Simulation summary

r2SCAN+rVV10 run on monoclinic AcLiPbTe3 (space group P21/m, No. 11) finished: volume = 34 Å³/atom
r2SCAN run on trigonal BaInSn (space group P3m1, No. 156) finished: magnitude of the In quadrupole coupling constant = 28.6 MHz, highest In NQR frequency = 4.77 MHz, EFG V_zz (Sn) = -2.50 ×10²¹ V/m², EFG asymmetry parameter η at the Sn site = 0.00
r2SCAN run on orthorhombic Mg5P4Rb2 (space group Cmcm, No. 63) finished: average Bader volume per Rb atom = 26.5 Å³, average Bader volume per Mg atom = 6.8 Å³, average Bader volume per P atom = 42.7 Å³
r2SCAN+rVV10 run on triclinic C14H13N3O7Zn (space group P-1, No. 2) finished: E_f = -0.3 eV/atom
HSE06 run on monoclinic C8H4N2S2 (space group P21/c, No. 14) finished: calculated energy band gap = 3.7 eV
r2SCAN run on monoclinic Ga2RuZr (space group P21/m, No. 11), Ru-99 Moessbauer spectrometry finished: δ_IS (Ru, rel. to Ru metal) = -0.33 mm/s, Ru quadrupole interaction eQV_zz = 0.39 mm/s, EFG V_zz (Ru) = 5.07 ×10²¹ V/m², EFG asymmetry parameter η at the Ru site = 0.65
r2SCAN+rVV10 run on CuAsSe2 (space group Cm) finished: magnitude of the As quadrupole coupling constant = 125 MHz, highest As NQR frequency = 62.7 MHz
r2SCAN run on orthorhombic Ru5V3 (space group Cmmm, No. 65) finished: nearest-neighbour bond length d(V–Ru) = 2.47 angstrom, nearest-neighbour spacing d(Ru–Ru) = 2.62 angstrom
r2SCAN+rVV10 run on orthorhombic CuSnTe3Y (space group Cmcm, No. 63) finished: E_f = -0.8 eV/atom
r2SCAN run on orthorhombic BiPuRh (space group Pnma, No. 62) finished: Fermi-level density of states = 0.65 per eV per atom
HSE06 run on rhombohedral Cl8PbRb3Tl3 (space group R-3m, No. 166) finished: calculated smallest direct band-gap energy E_g,dir = 4.48 eV, calculated fundamental gap including spin–orbit effects = 4.18 eV, calculated SOC-corrected minimum direct gap = 4.18 eV
r2SCAN+rVV10 run on monoclinic I4O2Rb2U (space group C2/m, No. 12) finished: average Bader volume per Rb atom = 29.9 Å³, average Bader volume per U atom = 17.9 Å³, average Bader volume per O atom = 20.6 Å³, average Bader volume per I atom = 52.5 Å³